MnFe2B4 in No. 71 / PBEsol / volume 8 Å³/atom